[r2SCAN+rVV10] H2 adsorbed on Si(111), with one CH3 on each top Si atom, coverage 0.87 per nm², intact (remark: not checked against measurements): adsorption energy, negative when adsorption is favourable = -0.03 eV
[ωB97M-V//r2SCAN+rVV10] RuCp2 adsorbed on diamond(111), with one H on each top C atom, coverage 1.14 per nm², intact (remark: not checked against measurements): adsorption energy, negative when adsorption is favourable = -0.59 eV
[ωB97M-V//r2SCAN+rVV10] atomic N adsorbed on bare β-Si3N4(10-10), coverage 0.76 per nm² (remark: not checked against measurements; a bond of the surface opens): adsorption energy, negative when adsorption is favourable = -3.26 eV, E_ad referenced to 0.5 N2 = 1.75 eV
[r2SCAN+rVV10] WF6 adsorbed on OH-terminated amorphous Ta2O5 (4.7 OH nm⁻²), coverage 0.79 per nm², intact (remark: not checked against measurements; one small patch, and a learned potential made the glass; the surface is metastable, as it has a lower form): adsorption energy, negative when adsorption is favourable = -1.19 eV
[r2SCAN+rVV10] 2,2,6,6-tetramethyl-3,5-heptanedione (enol) adsorbed on hydroxylated anatase TiO2(001), with 4.7 terminal OH per nm², coverage 0.39 per nm², intact (remark: not checked against measurements; the real surface's reconstruction is left out): adsorption energy, negative when adsorption is favourable = -1.12 eV
[RPBE-D3//r2SCAN+rVV10] HNMe2 adsorbed on GaN(0001), with three Cl for every four top Ga atoms, coverage 0.95 per nm², intact (remark: not checked against measurements; the slab has an unscreened polarization field): adsorption energy, negative when adsorption is favourable = -0.29 eV
[HSE06-D3//r2SCAN+rVV10] PH3/NiO(100), clean surface, coverage 0.73 per nm², intact (remark: not checked against measurements; no Hubbard U): adsorption energy, negative when adsorption is favourable = -0.73 eV
[optB88-vdW//rev-vdW-DF2] adsorbed NH3 on the rhodium (111) surface already bearing 1.9 methylcyclopentadienyl groups per square nanometer, 1.57 nm² cell (remark: the same calculation in rev-vdW-DF2 missed its lab check on clean surfaces): surface binding energy of the adsorbate, E_b (negative if bound) = -0.88 eV
[HSE06-D3//r2SCAN+rVV10] SiMe3(NMe2) adsorbed on AlN(0001), with OH on three in four of the top Al atoms and H2O on the rest, coverage 1.00 per nm², intact (remark: not checked against measurements; the slab has an unscreened polarization field; the surface is metastable, as it has a lower form): adsorption energy, negative when adsorption is favourable = -0.69 eV
[rev-vdW-DF2] MoO2Cl2 adsorbed on Si-terminated Mo3Si(110) precovered with 16.3 O per nm², 1.35 nm² cell (remark: this method missed its lab check on clean surfaces; the surface itself rearranges; the layer rearranges into a higher form than its reference, and a lower one may exist; an adsorbed state may be short-lived; it may split as it lands; the layer has a lower arrangement that the search missed; the search may have missed a lower arrangement of the layer; may include a further rebuilding of the surface): surface binding energy of the adsorbate, E_b (negative if bound) = -2.84 eV
[r2SCAN+rVV10//rev-vdW-DF2] atomic Cl adsorbed on Ru/Si-terminated CsCl-type RuSi(110) precovered with 3.1 PF3 per nm², 0.97 nm² cell (remark: the same calculation in rev-vdW-DF2 missed its lab check on clean surfaces): surface binding energy of the adsorbate, E_b (negative if bound) = -3.12 eV, coverage-induced change in adsorption energy from the clean surface (positive if weaker) = -0.05 eV
[ωB97M-V//r2SCAN+rVV10] CO adsorbed on fluorinated α-Al2O3(0001) with 5.1 terminal F and 5.1 bridging F per nm², coverage 0.73 per nm², intact (remark: not checked against measurements): adsorption energy, negative when adsorption is favourable = -0.34 eV
[rev-vdW-DF2] AlI3* on I-precovered Al-terminated γ-TiAl(110) (6.6 I per nm²), 1.37 nm² cell (remark: this method missed its lab check on clean surfaces; the surface itself rearranges; the layer rearranges into a higher form than its reference, and a lower one may exist; an adsorbed state may be short-lived; may include a further rebuilding of the surface): surface binding energy of the adsorbate, E_b (negative if bound) = 0.69 eV
[RPBE//rev-vdW-DF2] SiH2I2 on Ni/Si-terminated NiSi(111) + 1.9 Me-amd/nm² precoverage, 1.54 nm² cell, Me-amd: N,N'-dimethylacetamidinate (remark: the same calculation in rev-vdW-DF2 missed its lab check on clean surfaces; a pose with a barely broken bond is lower; an adsorbed state may be short-lived; it may split as it lands; the search may have missed a lower arrangement of the layer): surface binding energy of the adsorbate, E_b (negative if bound) = 0.36 eV
[r2SCAN+rVV10] NMe3 adsorbed on bare monoclinic ZrO2(-111), coverage 0.75 per nm², intact: adsorption energy, negative when adsorption is favourable = -1.46 eV
[RPBE//rev-vdW-DF2] Al(N(CH3)2)2(iPr-amd) adsorbed on Al-terminated Ni2Al3(10-11), iPr-amd: N,N'-diisopropylacetamidinate (remark: the same calculation in rev-vdW-DF2 missed its lab check): surface binding energy of the adsorbate, E_b (negative if bound) = -0.23 eV, reaction energy to form it from solid aluminum and gaseous CH4, NH3 and H2 = 11.49 eV
[r2SCAN+rVV10//rev-vdW-DF2] CH3CH2I adsorbed on Ru(0001) precovered with 2.9 PF3 per nm², 1.02 nm² cell (remark: the same calculation in rev-vdW-DF2 missed its lab check on clean surfaces): surface binding energy of the adsorbate, E_b (negative if bound) = -1.72 eV, coverage-induced change in adsorption energy from the clean surface (positive if weaker) = -0.08 eV
[rev-vdW-DF2//r2SCAN+rVV10] CO on fluorinated cubic bixbyite Y2O3(111) at 9.3 F nm⁻², coverage 0.52 per nm², intact (remark: not checked against measurements; one of several forms of this termination): adsorption energy, negative when adsorption is favourable = -0.34 eV
[r2SCAN+rVV10//rev-vdW-DF2] AlClF2 adspecies on the Al termination of NiAl(100) (remark: the same calculation in rev-vdW-DF2 missed its lab check): surface binding energy of the adsorbate, E_b (negative if bound) = -3.09 eV, reaction energy to form it from solid aluminum and gaseous HCl, HF and H2 = -6.67 eV
[RPBE//rev-vdW-DF2] Al(N(CH3)2)3 adsorbed on Al-terminated RuAl(100) precovered with 3.1 N(CH3)2 per nm², 1.61 nm² cell (remark: the same calculation in rev-vdW-DF2 missed its lab check on clean surfaces; the layer rearranges into a higher form than its reference, and a lower one may exist; the search may have missed a lower arrangement of the layer): surface binding energy of the adsorbate, E_b (negative if bound) = 0.83 eV, coverage-induced change in adsorption energy from the clean surface (positive if weaker) = 1.98 eV
[rev-vdW-DF2] Cu(P(CH3)3)(acac) adsorbed on Al-terminated θ-CuAl2(001) precovered with 15.9 Al per nm², 1.83 nm² cell, acac: acetylacetonate (remark: this method missed its lab check on clean surfaces; an adsorbed state may be short-lived): surface binding energy of the adsorbate, E_b (negative if bound) = -2.80 eV
[HSE06-D3//r2SCAN+rVV10] SiH2(NEt2)2 adsorbed on bare GaAs(110), coverage 0.55 per nm², intact (remark: the same calculation in r2SCAN+rVV10 missed its lab check): adsorption energy, negative when adsorption is favourable = -1.29 eV
[RPBE-D3//r2SCAN+rVV10] SiH2(NHtBu)2 adsorbed on hydroxylated rutile SnO2(110), with 4.7 terminal OH and 4.7 bridging OH per nm², coverage 0.58 per nm², intact (remark: not checked against measurements; depends on the slab's thickness; at best metastable, as a reacted form is lower in r2SCAN+rVV10): adsorption energy, negative when adsorption is favourable = -0.82 eV
[r2SCAN+rVV10] Si2Cl6 on fluorinated cubic bixbyite In2O3(111) with F_br at 3.4 nm⁻², coverage 0.56 per nm², intact (remark: not checked against measurements; at best metastable, as a reacted form is lower in r2SCAN+rVV10; a bond of the surface opens): adsorption energy, negative when adsorption is favourable = -1.46 eV